{"formula": "Sn-doped Si(001) with +4% applied strain in Sb ambient (Δμ_Sb = −0.8 eV)", "xc": "r2SCAN meta-GGA", "surface energy [J/m²]": 1.07, "clearing potential [eV]": -1.15, "distance to a phase boundary [eV]": 0.27, "segregation energy [eV]": -0.260}
{"formula": "Ge in Si(001) at +1% strain under I at Δμ = −0.5 eV", "xc": "VASP (PBE)", "surface energy [J/m²]": 0.817, "clearing potential [eV]": -0.989, "mean surface stress [N/m]": -0.616, "distance to a phase boundary [eV]": 0.33, "segregation energy [eV]": -0.0492}